HISS run on cubic NbSb (space group P213, no. 198) finished: density of states within about 0.2 eV of the Fermi energy = 0.489 states/eV per atom
LAK run on HgCd4Se4Te (space group Imm2) finished: hole eff. mass (directional harmonic avg.) = 0.228 m0
PET-OMAD-S (machine-learned potential) run on tetragonal PtTa (space group P4/nmm, no. 129) finished: ΔHf = -0.62 eV per atom
HSE06 run on tetragonal NiMoTi2 (space group P4/mmm, no. 123) (remark: doubtful: it includes the strain energy of another functional's geometry) finished: ΔHf = -0.24 eV per atom